Relaxed structures from a DFT study of interstitial H near the interface of Al2O3 on Ge(001)

They can include metastable forms and reference structures, such as a clean host or a free molecule. Learned potentials proposed many of the starting structures, and made any amorphous part.

A periodic cell (Al52Ge96H5O90, charge +1), relaxed in HSE06:
243
Lattice="11.3521 0 0 0 11.3521 0 0.9681 0.4424 29.8057" pbc="T T T"
O 8.512 8.722 0.065
Ge 7.512 1.565 0.442
Ge 4.342 4.252 0.538
Ge 4.168 10.137 0.526
Ge 1.967 1.999 0.585
Ge 10.527 4.956 0.689
Ge 1.053 6.585 0.799
Ge 7.394 7.465 0.802
Ge 9.866 9.686 0.856
Ge 5.959 2.921 1.863
Ge 0.156 3.074 1.889
Ge 5.606 8.673 1.94
Ge 8.622 0.066 2.008
Ge 2.986 5.714 2.007
Ge 3.129 0.353 2.065
Ge 8.773 5.881 2.097
Ge 0.167 8.463 2.133
Ge 10.13 1.536 3.311
Ge 1.605 10.121 3.34
Ge 7.279 4.401 3.357
Ge 4.371 7.179 3.412
Ge 7.177 10.007 3.406
Ge 4.627 1.596 3.494
Ge 1.643 4.277 3.467
Ge 10.109 7.208 3.648
Ge 0.19 0.15 4.796
Ge 8.724 2.965 4.77
Ge 5.866 5.804 4.811
Ge 3.006 8.67 4.802
Ge 5.928 0.11 4.903
Ge 3.096 2.933 4.88
Ge 0.242 5.733 4.897
Ge 8.644 8.67 4.898
Ge 1.648 1.513 6.263
Ge 7.351 1.555 6.274
Ge 10.141 4.339 6.26
Ge 4.478 4.396 6.274
Ge 1.622 7.232 6.265
Ge 7.273 7.205 6.285
Ge 4.456 10.046 6.251
Ge 10.117 10.097 6.251
Ge 8.757 0.153 7.712
Ge 11.575 2.949 7.675
Ge 5.904 2.969 7.677
Ge 3.064 5.822 7.68
Ge 8.739 5.786 7.665
Ge 5.875 8.648 7.685
Ge 11.532 8.644 7.662
Ge 3.063 11.452 7.683
Ge 4.491 1.531 9.105
Ge 10.185 1.553 9.126
Ge 1.643 4.385 9.097
Ge 7.345 4.369 9.09
Ge 4.477 7.232 9.101
Ge 10.142 7.209 9.115
Ge 1.629 10.044 9.072
Ge 7.318 10.063 9.106
Ge 3.037 2.928 10.516
Ge 8.754 2.962 10.528
Ge 5.937 5.819 10.463
Ge 11.595 5.808 10.543
Ge 3.038 8.636 10.49
Ge 8.729 8.638 10.537
Ge 5.944 11.505 10.548
Ge 11.622 11.485 10.501
Ge 4.516 4.384 11.817
Ge 4.456 10.066 11.873
Ge 10.184 10.104 11.889
Ge 1.639 1.511 12.01
Ge 7.391 1.555 12.011
Ge 10.205 4.336 11.951
Ge 7.303 7.201 11.96
Ge 1.652 7.264 11.974
Ge 5.901 3.043 13.303
Ge 3.135 5.769 13.252
Ge 8.79 5.771 13.326
Ge 5.826 8.66 13.304
Ge 11.591 8.766 13.358
Ge 3.104 11.429 13.394
Ge 8.909 11.509 13.416
Ge 11.511 2.859 13.463
Ge 1.766 4.307 14.643
Ge 7.316 10.084 14.604
Ge 4.625 1.493 14.715
Ge 10.161 7.3 14.681
Ge 7.428 4.306 14.78
Ge 4.449 7.188 14.752
Ge 1.628 10.143 14.926
Ge 10.104 1.604 15.16
Ge 11.746 5.891 15.839
Ge 6.425 0.498 15.98
Ge 6.248 6.05 15.992
Ge 8.536 8.575 16.026
Ge 3.091 2.79 16.1
Ge 2.777 8.351 16.162
Ge 7.928 2.462 16.389
Ge 0.573 0.432 16.57
O 7.446 7.24 16.667
O 1.493 7.06 16.819
H 11.031 5.22 17.027
O 1.767 1.9 17.082
O 6.393 3.123 17.388
O 9.112 9.483 17.368
H 5.896 11.511 17.361
O 3.618 9.098 17.46
O 3.586 3.533 17.64
O 5.788 5.835 17.719
O 8.722 2.32 18.066
O 11.732 10.984 18.083
O 6.51 9.155 18.205
Al 5.272 4.209 18.398
Al 6.632 7.343 18.533
Al 1.865 3.137 18.574
Al 1.006 6.746 18.585
Al 4.815 9.168 18.681
O 1.708 5.081 18.809
Al 7.08 2.402 18.995
O 11.437 3.055 18.986
Al 8.381 9.36 18.983
O 5.823 1.258 19.236
O 1.293 8.309 19.189
O 10.774 6.193 19.337
O 8.168 7.564 19.388
Al 11.729 9.767 19.377
Al 9.895 2.219 19.543
O 5.1 7.67 19.568
O 6.634 3.947 19.726
O 4.392 4.756 19.832
O 10.094 9.152 19.823
O 4.494 10.38 19.925
Al 11.234 4.571 20.038
O 7.754 10.645 20.053
O 2.521 3.003 20.228
Al 6.069 11.267 20.218
Al 2.734 4.919 20.324
Al 9.814 7.429 20.321
O 8.145 1.883 20.369
O 10.305 0.695 20.563
O 9.81 3.724 20.697
O 1.401 10.683 20.697
Al 5.661 4.416 21.127
O 2.993 6.57 21.066
Al 3.141 10.463 21.088
Al 4.563 7.479 21.247
O 1.096 4.968 21.284
Al 8.59 11.66 21.351
Al 11.668 0.433 21.648
Al 8.46 3.1 21.634
O 5.687 6.112 21.702
O 11.206 7.386 21.706
O 8.817 6.984 21.83
Al 2.785 2.372 21.864
Al 1.435 6.624 21.902
O 3.505 0.636 22.022
O 3.564 8.976 22.004
O 6.307 11.488 21.999
O 4.633 3.273 22.063
O 6.278 8.493 22.129
O 1.034 1.872 22.33
O 7.313 4.213 22.335
Al 7.111 6.963 22.281
O 8.872 1.649 22.6
O 8.541 10.325 22.674
Al 10.096 7.115 23.047
Al 4.96 0.584 23.067
Al 6.806 9.856 23.105
O 11.327 10.884 23.165
O 2.649 3.225 23.493
O 1.765 6.739 23.562
Al 4.365 3.436 23.803
Al 3.916 9.047 23.751
Al 9.802 10.242 23.939
O 5.167 10.365 23.888
Al 0.97 2.684 24.035
O 7.422 6.424 23.956
Al 7.168 4.576 24.087
O 10.458 5.795 24.219
O 10.075 8.465 24.182
O 4.915 1.818 24.327
Al 8.962 1.814 24.321
O 10.396 2.893 24.405
O 4.468 7.59 24.434
O 7.448 2.754 24.543
O 5.357 4.736 24.568
O 2.662 10.033 24.627
Al 1.111 10.913 24.553
Al 0.851 5.94 24.701
O 7.196 9.092 24.844
O 9.135 11.53 25.014
O 1.405 1.231 25.064
O 0.981 4.255 25.161
Al 10.025 4.4 25.355
Al 7.699 7.442 25.373
Al 4.953 6.319 25.452
O 8.247 4.707 25.643
O 11.346 10.046 25.623
Al 10.78 8.259 25.932
Al 5.307 1.449 26.052
O 12.092 6.993 26.126
O 6.695 11.702 26.174
Al 7.455 3.214 26.276
Al 6.517 9.956 26.276
Al 3.333 10.178 26.321
O 9.11 7.618 26.401
O 3.824 0.599 26.468
O 6.397 6.856 26.479
Al 2.227 1.466 26.742
O 8.733 2.141 26.747
O 2.879 3.135 26.709
O 3.829 5.922 26.78
Al 8.51 11.656 26.769
O 5.9 2.849 26.934
Al 0.999 3.87 26.931
O 10.555 4.075 27.008
O 2.813 8.549 26.957
O 4.952 9.607 26.963
Al 2.173 6.873 27.273
O 8 9.939 27.338
O 1.812 10.975 27.265
Al 11.364 10.536 27.441
O 12.061 2.194 27.48
O 10.105 11.736 27.637
Al 10.278 2.296 27.721
Al 3.469 4.415 27.698
O 10.768 8.882 27.663
O 1.802 5.136 27.886
Al 9.042 8.623 27.942
Al 6.436 6.797 28.276
Al 4.005 8.573 28.31
H 6.843 1.813 28.571
O 6.144 5.201 28.906
O 8.043 7.403 28.881
O 7.447 1.195 29.018
O 2.592 7.415 28.978
Al 2.231 11.025 29.009
O 2.693 1.325 29.069
H 10.944 5.154 29.102
O 5.348 7.848 29.066
H 5.933 11.037 29.133
O 11.909 10.649 29.333
O 9.788 2.737 29.38
O 3.915 3.779 29.436
O 3.572 9.961 29.466

A periodic cell (Al52Ge96H5O90, net moment 1 μB), relaxed in HSE06:
243
Lattice="11.3521 0 0 0 11.3521 0 0.9681 0.4424 29.8057" pbc="T T T"
O 8.522 8.742 0.089
Ge 4.391 4.237 0.499
Ge 7.472 1.452 0.598
Ge 2.069 1.97 0.591
Ge 10.605 4.889 0.753
Ge 1.082 6.565 0.819
Ge 7.427 7.482 0.828
Ge 9.88 9.7 0.869
Ge 3.438 0.26 1.866
Ge 5.985 2.928 1.906
Ge 0.298 3.05 1.971
Ge 3.074 5.735 1.978
Ge 8.743 0.074 2.135
Ge 8.839 5.869 2.108
Ge 0.235 8.475 2.1
Ge 5.792 8.732 2.128
Ge 1.798 10.101 3.213
Ge 10.273 1.53 3.38
Ge 7.354 4.39 3.373
Ge 4.472 7.161 3.432
Ge 4.666 1.573 3.493
Ge 1.763 4.31 3.497
Ge 10.192 7.221 3.641
Ge 7.356 10.009 3.556
Ge 0.382 0.118 4.764
Ge 8.815 2.958 4.792
Ge 5.96 5.782 4.845
Ge 3.092 8.657 4.792
Ge 6.006 0.13 4.933
Ge 3.18 2.924 4.903
Ge 0.327 5.748 4.901
Ge 8.793 8.646 4.997
Ge 1.741 1.509 6.287
Ge 7.435 1.561 6.3
Ge 4.568 4.377 6.301
Ge 10.224 4.35 6.268
Ge 1.705 7.239 6.275
Ge 7.356 7.193 6.321
Ge 4.534 10.043 6.254
Ge 10.283 10.101 6.27
Ge 8.863 0.149 7.707
Ge 0.295 2.944 7.682
Ge 5.992 2.964 7.712
Ge 3.143 5.817 7.686
Ge 8.821 5.776 7.694
Ge 0.288 8.64 7.701
Ge 5.947 8.648 7.697
Ge 3.152 11.447 7.702
Ge 4.571 1.526 9.127
Ge 10.256 1.558 9.141
Ge 1.715 4.384 9.103
Ge 7.421 4.37 9.12
Ge 4.547 7.231 9.112
Ge 10.219 7.21 9.131
Ge 1.718 10.049 9.102
Ge 7.404 10.065 9.103
Ge 3.104 2.925 10.525
Ge 6.002 5.82 10.479
Ge 3.112 8.633 10.514
Ge 8.795 8.636 10.546
Ge 11.691 11.487 10.513
Ge 8.821 2.958 10.552
Ge 11.663 5.802 10.555
Ge 6.025 11.499 10.559
Ge 4.574 4.387 11.828
Ge 4.526 10.067 11.887
Ge 10.242 10.108 11.893
Ge 1.699 1.515 12.021
Ge 7.45 1.555 12.03
Ge 10.267 4.338 11.967
Ge 7.361 7.205 11.973
Ge 1.709 7.264 11.986
Ge 5.947 3.039 13.318
Ge 3.187 5.769 13.263
Ge 8.843 5.773 13.338
Ge 5.88 8.659 13.319
Ge 11.637 8.765 13.364
Ge 3.158 11.427 13.402
Ge 8.969 11.509 13.426
Ge 11.564 2.856 13.473
Ge 1.81 4.31 14.649
Ge 7.368 10.09 14.607
Ge 4.66 1.495 14.734
Ge 10.2 7.308 14.696
Ge 7.462 4.323 14.788
Ge 4.483 7.199 14.764
Ge 1.661 10.152 14.927
Ge 10.136 1.619 15.165
Ge 11.782 5.891 15.842
Ge 6.466 0.499 15.981
Ge 6.273 6.06 16.003
Ge 8.563 8.578 16.041
Ge 3.113 2.79 16.113
Ge 2.793 8.357 16.165
Ge 7.937 2.48 16.386
Ge 0.588 0.438 16.571
O 7.467 7.25 16.677
O 1.515 7.064 16.828
H 11.061 5.212 17.022
O 1.777 1.909 17.09
O 6.386 3.142 17.383
O 9.109 9.498 17.387
H 5.96 11.508 17.37
O 3.61 9.118 17.468
O 3.589 3.547 17.649
O 5.797 5.849 17.728
O 8.714 2.336 18.059
O 11.727 10.989 18.079
O 6.492 9.159 18.212
Al 5.261 4.224 18.403
Al 1.852 3.152 18.576
Al 1 6.757 18.592
Al 6.614 7.354 18.552
Al 4.799 9.178 18.695
O 1.697 5.091 18.81
Al 7.058 2.407 18.982
O 11.421 3.064 18.983
Al 8.367 9.368 18.996
O 5.805 1.255 19.21
O 1.275 8.323 19.189
O 10.761 6.206 19.333
O 8.154 7.575 19.393
Al 11.711 9.778 19.382
Al 9.875 2.228 19.541
O 5.074 7.68 19.579
O 6.606 3.941 19.736
O 4.374 4.78 19.828
O 10.078 9.161 19.836
O 4.469 10.393 19.931
Al 11.211 4.58 20.034
O 7.729 10.652 20.057
O 2.502 3.015 20.226
Al 6.044 11.281 20.219
O 8.122 1.888 20.349
Al 2.718 4.928 20.333
Al 9.8 7.435 20.331
O 10.278 0.704 20.556
O 9.776 3.74 20.68
O 1.372 10.696 20.696
Al 5.63 4.43 21.137
O 2.964 6.577 21.084
Al 3.111 10.477 21.092
O 1.072 4.968 21.28
Al 4.536 7.498 21.267
Al 8.564 0.318 21.352
Al 8.414 3.122 21.607
Al 11.635 0.444 21.652
O 5.663 6.129 21.698
O 11.174 7.376 21.718
O 8.786 6.984 21.822
Al 2.737 2.392 21.872
Al 1.404 6.614 21.923
O 3.462 0.655 22.014
O 3.528 8.993 22.01
O 6.271 11.513 21.993
O 4.575 3.303 22.059
O 6.253 8.511 22.114
O 0.982 1.899 22.318
O 7.271 4.22 22.332
Al 7.082 6.98 22.283
O 8.828 1.677 22.576
O 8.511 10.346 22.68
Al 4.917 0.598 23.06
Al 10.049 7.113 23.058
Al 6.772 9.87 23.105
O 11.285 10.891 23.154
O 2.59 3.251 23.494
O 1.718 6.715 23.584
Al 4.311 3.461 23.805
Al 3.867 9.067 23.767
O 5.125 10.379 23.871
Al 0.906 2.706 24.038
O 7.399 6.44 23.951
Al 9.77 10.257 23.969
Al 7.118 4.589 24.092
O 10.396 5.801 24.236
O 10.014 8.465 24.18
O 4.847 1.831 24.304
Al 8.887 1.842 24.291
O 10.314 2.91 24.417
O 4.438 7.597 24.399
O 5.309 4.774 24.525
O 7.389 2.769 24.553
O 2.603 10.031 24.639
Al 1.058 10.915 24.558
Al 12.141 5.942 24.73
O 7.148 9.114 24.829
O 1.327 1.242 25.03
O 9.052 11.572 24.996
O 0.894 4.255 25.175
Al 9.946 4.411 25.384
Al 4.903 6.338 25.446
Al 7.645 7.462 25.373
O 11.236 10.069 25.587
O 8.168 4.716 25.658
Al 10.72 8.262 25.939
Al 5.196 1.478 26.046
O 12.036 7.002 26.143
O 6.602 0.388 26.168
Al 6.438 9.985 26.25
Al 7.329 3.238 26.305
O 3.72 0.612 26.441
O 9.047 7.635 26.409
Al 3.259 10.175 26.362
O 6.346 6.875 26.471
Al 2.113 1.465 26.715
O 2.769 3.119 26.686
O 3.776 5.892 26.741
Al 8.419 11.683 26.736
O 5.696 2.974 26.809
O 8.558 2.156 26.864
O 4.898 9.634 26.945
Al 0.92 3.868 26.953
O 10.464 4.087 27.04
O 2.777 8.537 26.965
O 1.697 11.007 27.221
Al 2.154 6.869 27.284
O 7.927 9.967 27.307
O 11.938 2.187 27.442
Al 11.273 10.571 27.435
Al 3.443 4.375 27.649
O 10.7 8.912 27.649
O 10.002 11.75 27.592
Al 10.16 2.293 27.747
O 1.772 5.122 27.88
Al 8.975 8.665 27.938
Al 6.387 6.818 28.277
Al 3.914 8.662 28.411
H 4.962 0.846 28.547
O 6.24 5.197 28.905
O 7.982 7.479 28.908
O 2.527 7.404 28.988
Al 2.138 11.078 28.985
O 2.499 1.412 29.083
O 5.233 7.781 29.052
H 10.998 5.034 29.188
O 11.797 10.727 29.3
O 9.648 2.637 29.413
O 3.946 3.783 29.398
O 3.411 10.047 29.376
H 6.037 9.981 29.446
O 7.366 0.854 29.466
Ge 5.731 11.451 29.62

A periodic cell (Al52Ge96H5O90, charge -1), relaxed in HSE06:
243
Lattice="11.3521 0 0 0 11.3521 0 0.9681 0.4424 29.8057" pbc="T T T"
O 8.588 8.709 0.113
Ge 7.52 1.47 0.393
Ge 4.437 4.245 0.391
Ge 2.299 2.019 0.631
Ge 10.58 4.801 0.732
Ge 4.129 10.096 0.716
Ge 1.096 6.474 0.778
Ge 7.458 7.42 0.812
Ge 9.961 9.662 0.906
Ge 0.228 2.847 1.819
Ge 5.845 2.756 1.783
Ge 3.039 5.58 1.97
Ge 5.621 8.562 1.968
Ge 8.643 11.357 2.022
Ge 8.764 5.73 2.073
Ge 2.822 0.103 2.189
Ge 0.18 8.314 2.159
Ge 10.132 1.489 3.333
Ge 7.228 4.223 3.298
Ge 4.489 1.413 3.419
Ge 1.615 4.168 3.414
Ge 4.358 7.057 3.423
Ge 7.17 9.941 3.407
Ge 1.564 9.857 3.516
Ge 10.065 7.082 3.635
Ge 3.069 2.838 4.843
Ge 8.674 2.851 4.781
Ge 5.857 5.662 4.784
Ge 11.493 11.377 4.818
Ge 0.227 5.619 4.878
Ge 2.998 8.465 4.908
Ge 8.626 8.577 4.89
Ge 5.867 11.383 4.879
Ge 1.624 1.418 6.246
Ge 10.109 4.24 6.248
Ge 7.295 1.455 6.281
Ge 4.452 4.279 6.263
Ge 1.591 7.066 6.328
Ge 7.248 7.096 6.263
Ge 4.44 9.94 6.26
Ge 10.079 9.997 6.28
Ge 5.869 2.877 7.689
Ge 11.551 2.853 7.667
Ge 3.048 5.677 7.715
Ge 8.726 5.702 7.66
Ge 5.863 8.547 7.685
Ge 11.513 8.545 7.676
Ge 3.044 11.367 7.679
Ge 8.709 11.409 7.723
Ge 4.461 1.447 9.119
Ge 10.154 1.467 9.121
Ge 1.616 4.272 9.124
Ge 7.32 4.292 9.086
Ge 4.454 7.14 9.1
Ge 10.118 7.124 9.128
Ge 1.608 9.967 9.075
Ge 7.289 9.97 9.125
Ge 3.013 2.837 10.543
Ge 8.738 2.894 10.527
Ge 5.923 5.748 10.471
Ge 3.025 8.565 10.491
Ge 11.602 11.415 10.508
Ge 11.581 5.731 10.551
Ge 8.715 8.563 10.553
Ge 5.922 11.43 10.559
Ge 4.495 4.318 11.824
Ge 4.434 10.001 11.886
Ge 10.167 10.04 11.902
Ge 1.615 1.441 12.035
Ge 7.373 1.497 12.014
Ge 10.184 4.271 11.959
Ge 7.284 7.137 11.974
Ge 1.636 7.203 11.979
Ge 5.892 2.995 13.314
Ge 3.127 5.721 13.26
Ge 8.78 5.718 13.337
Ge 5.817 8.611 13.315
Ge 11.587 8.716 13.37
Ge 3.093 11.374 13.413
Ge 8.896 11.462 13.425
Ge 11.497 2.811 13.481
Ge 7.297 10.052 14.619
Ge 4.613 1.454 14.732
Ge 1.754 4.271 14.657
Ge 10.15 7.255 14.69
Ge 7.416 4.269 14.795
Ge 4.439 7.147 14.762
Ge 1.615 10.11 14.946
Ge 10.09 1.565 15.174
Ge 11.741 5.863 15.86
Ge 6.419 0.474 16.002
Ge 6.247 6.031 16.006
Ge 8.539 8.554 16.03
Ge 3.09 2.772 16.117
Ge 2.782 8.332 16.171
Ge 7.933 2.438 16.41
Ge 0.571 0.424 16.586
O 7.446 7.226 16.683
O 1.483 7.05 16.829
O 1.766 1.897 17.109
H 11.038 5.193 17.056
O 6.41 3.136 17.404
O 9.124 9.472 17.365
H 5.873 11.472 17.371
O 3.633 9.081 17.466
O 3.592 3.533 17.651
O 5.781 5.845 17.735
O 8.738 2.329 18.093
O 11.735 10.996 18.108
O 6.525 9.166 18.206
Al 5.282 4.216 18.414
Al 6.641 7.353 18.542
Al 1.877 3.159 18.592
Al 1.014 6.76 18.596
Al 4.83 9.183 18.686
O 1.727 5.103 18.82
Al 7.105 2.438 19.022
O 11.449 3.08 19.01
Al 8.395 9.379 18.984
O 5.843 1.297 19.246
O 1.302 8.326 19.195
O 10.784 6.208 19.351
O 8.182 7.581 19.392
Al 11.745 9.786 19.402
Al 9.907 2.24 19.58
O 5.118 7.697 19.586
O 6.65 3.987 19.727
O 4.41 4.78 19.844
O 10.106 9.173 19.825
O 4.513 10.414 19.915
O 7.779 10.677 20.044
Al 11.252 4.592 20.067
O 2.538 3.037 20.242
Al 6.094 11.296 20.212
Al 2.756 4.955 20.337
Al 9.831 7.456 20.327
O 8.16 1.928 20.409
O 10.313 0.725 20.596
O 9.839 3.744 20.739
O 1.419 10.716 20.71
Al 5.693 4.457 21.14
O 3.02 6.612 21.068
Al 3.166 10.514 21.09
O 1.121 5.013 21.293
Al 4.589 7.528 21.277
Al 8.569 0.342 21.393
Al 11.685 0.47 21.675
Al 8.5 3.119 21.697
O 5.716 6.156 21.705
O 11.233 7.436 21.702
O 8.844 7.038 21.834
Al 2.812 2.413 21.879
Al 1.462 6.673 21.904
O 3.551 0.686 22.01
O 3.584 9.034 22.005
O 6.366 11.556 21.978
O 4.661 3.316 22.071
O 6.315 8.545 22.112
O 1.072 1.904 22.34
O 7.344 4.264 22.332
Al 7.138 7.012 22.285
O 8.882 1.664 22.654
O 8.562 10.352 22.692
Al 5.018 0.653 23.049
Al 10.123 7.19 23.052
Al 6.837 9.876 23.14
O 11.36 10.939 23.195
O 2.674 3.28 23.493
O 1.808 6.793 23.556
Al 4.389 3.489 23.817
Al 3.937 9.136 23.756
O 5.208 10.43 23.857
O 7.452 6.484 23.955
Al 9.828 10.308 23.964
Al 1 2.726 24.058
Al 7.201 4.63 24.089
O 10.482 5.861 24.192
O 10.113 8.538 24.184
O 4.961 1.874 24.316
O 4.545 7.664 24.342
Al 8.989 1.85 24.396
O 10.425 2.934 24.375
O 7.477 2.825 24.538
O 5.387 4.801 24.549
O 2.704 10.116 24.646
Al 1.146 10.997 24.597
Al 0.87 6.019 24.694
O 7.214 9.127 24.861
O 1.434 1.305 25.108
O 0.952 4.326 25.131
O 9.157 11.553 25.054
Al 10.086 4.447 25.327
Al 4.992 6.412 25.398
Al 7.743 7.48 25.393
O 8.304 4.776 25.621
O 11.397 10.118 25.658
Al 10.808 8.359 25.945
Al 5.364 1.506 26.044
O 12.099 7.101 26.084
O 6.733 0.392 26.168
Al 7.523 3.288 26.276
Al 6.563 10.004 26.308
O 9.153 7.7 26.409
Al 3.368 10.267 26.362
O 3.879 0.676 26.461
O 6.433 6.871 26.47
O 8.823 2.195 26.65
O 2.873 3.238 26.612
O 3.778 6.066 26.623
Al 2.31 1.556 26.864
O 5.982 2.892 26.918
Al 1.013 3.927 26.908
Al 8.524 11.723 26.867
O 10.572 4.116 26.992
O 2.827 8.638 26.958
O 4.99 9.652 26.966
Al 2.158 6.98 27.242
O 1.872 11.058 27.32
O 8.04 9.989 27.361
O 12.104 2.274 27.525
Al 3.45 4.579 27.538
Al 11.437 10.609 27.499
O 10.159 0.446 27.666
Al 10.322 2.352 27.728
O 10.819 8.957 27.686
O 1.778 5.251 27.776
Al 9.099 8.7 27.977
Al 6.534 6.805 28.282
Al 4.016 8.598 28.317
H 6.902 1.685 28.469
O 7.609 1.103 28.795
O 8.091 7.508 28.862
O 2.847 1.438 28.975
O 2.56 7.466 28.967
O 5.322 7.755 29.006
O 4.14 4.177 29.057
H 10.998 5.095 29.13
O 6.62 5.279 29.086
Al 2.32 11.15 29.091
O 9.757 2.752 29.369
O 11.987 10.712 29.391
O 3.628 9.989 29.452
H 5.968 11.196 29.463
